Computed values

La5YO9 (P3m1) / r2SCAN (remark: doubtful) / m_h* (harmonic average over directions): 2.524 m_0
Sc2YAlO6 (R-3) / LDA (remark: doubtful) / m_h* (harmonic average over directions): 1.477 m_0
Cs3Rb3ZnHg2Te3 (Imm2) / LDA (remark: doubtful) / m_h* (harmonic average over directions): 1.478 m_0
Y3Ga2InN6 (C2/m) / TM (remark: doubtful: the gap is so narrow that the bands may be inverted) / m_h* (harmonic average over directions): 0.579 m_0
MgCdZn2O4 (R3m) / r2SCAN / m_h* (harmonic average over directions): 0.757 m_0
BaMgSbH (P3m1) / GLLB-SC / m_h* (harmonic average over directions): 0.486 m_0
CuNO3 (R-3c) / optB88-vdW (remark: doubtful: the gap is so narrow that the bands may be inverted) / m_h* (harmonic average over directions): 1.828 m_0
AgZnAsO4 (I-4) / PBEsol (remark: doubtful) / m_h* (harmonic average over directions): 2.194 m_0
Ga2Al2PSb3 (Fmm2) / PBEsol / m_h* (harmonic average over directions): 0.148 m_0 / Hill shear modulus: 33.63 GPa / Young's modulus (Voigt–Reuss–Hill average): 84.89 GPa / highest Γ-point phonon frequency of the simulation cell: 394.4 1/cm / VRH Poisson's ratio: 0.262 / estimated Vickers hardness (empirical correlation): 5.078 GPa
LuInOSe2 (P4/nmm) / MS1 (remark: doubtful) / m_h* (harmonic average over directions): 0.939 m_0
BaAgBiSe3 (P2_1/m) / mTASK (remark: doubtful) / m_h* (harmonic average over directions): 1.163 m_0
CaSnP2O8 (C2/m) / r2SCAN+D3(BJ)-ATM (remark: doubtful) / m_h* (harmonic average over directions): 2.032 m_0
Mg3HgO4 (Cmmm) / r2SCAN (remark: doubtful) / m_h* (harmonic average over directions): 1.120 m_0
CaZn3S4 (Amm2) / r2SCAN-L (remark: doubtful) / m_h* (harmonic average over directions): 0.627 m_0
ZnBr3 (C2) / r2SCAN / m_h* (harmonic average over directions): 2.013 m_0 / Hill shear modulus: 4.74 GPa / Young's modulus (Voigt–Reuss–Hill average): 11.46 GPa / VRH Poisson's ratio: 0.209 / longitudinal wave velocity of the polycrystalline aggregate: 1.837 km/s
Cs4AuIBrCl (P2/m) / r2SCAN (remark: doubtful) / m_h* (harmonic average over directions): 2.110 m_0
CsLuO2 (P6_3/mmc) / TASK / m_h* (harmonic average over directions): 1.349 m_0
In2Ga2Se3Te (Cm) / LDA (remark: doubtful: the gap is so narrow that the bands may be inverted) / m_h* (harmonic average over directions): 0.073 m_0
Sr2ScAgF8 (I4/mmm) / PBEsol (remark: doubtful) / m_h* (harmonic average over directions): 5.794 m_0
Cd2SnS3 (P-3m1), on the lattice of Pb2SnS3 / mBJ / m_h* (harmonic average over directions): 0.757 m_0
Ga6AlSb7 (I-4m2) / r2SCAN / m_h* (harmonic average over directions): 0.080 m_0
Mg4GeSe2S3 (Cm) / HSE06 / m_h* (harmonic average over directions): 0.177 m_0 / highest Γ-point phonon frequency of the simulation cell: 284.8 1/cm / E_mix (ref. Mg4GeS5 and Mg4GeSe5, both I4): 9.358 meV atom⁻¹
RbAlPH (P6_3mc) / PBEsol / m_h* (harmonic average over directions): 0.958 m_0
ZrAgIn (F-43m) / SCAN (remark: doubtful: the gap is so narrow that the bands may be inverted) / m_h* (harmonic average over directions): 0.737 m_0
MgHg2Zn2Se5 (I-4m2) / PBEsol / m_h* (harmonic average over directions): 0.116 m_0 / Hill shear modulus: 18.35 GPa / Young's modulus (Voigt–Reuss–Hill average): 49.58 GPa / second-order elastic constant C11: 86.09 GPa / second-order elastic constant C12: 31.74 GPa
Sr3BN3 (P4/mmm) / TASK (remark: doubtful) / m_h* (harmonic average over directions): 0.667 m_0
SrSnN2 (I-42d) / PBEsol+D3(BJ) / m_h* (harmonic average over directions): 0.569 m_0
Tl4AgBr3I2 (C2/m) / r2SCAN / m_h* (harmonic average over directions): 0.980 m_0
Cs2CaTeS (Ima2) / r2SCAN+D3(BJ)-ATM / m_h* (harmonic average over directions): 1.144 m_0 / highest Γ-point phonon frequency of the simulation cell: 295.7 1/cm
Pb4HgZnTe6 (P3m1) / PBEsol / m_h* (harmonic average over directions): 0.430 m_0
Ba3Sr5Si16 (Pm) / PBEsol / m_h* (harmonic average over directions): 0.435 m_0 / Hill shear modulus: 19.29 GPa / Young's modulus (Voigt–Reuss–Hill average): 48.80 GPa / highest Γ-point phonon frequency of the simulation cell: 487.6 1/cm / E_mix (ref. BaSi2 and SrSi2, both Pnma): 26.66 meV atom⁻¹ / VRH Poisson's ratio: 0.265
Cs2ZrBr3Cl3 (P1) / r2SCAN+rVV10 (remark: doubtful) / m_h* (harmonic average over directions): 1.817 m_0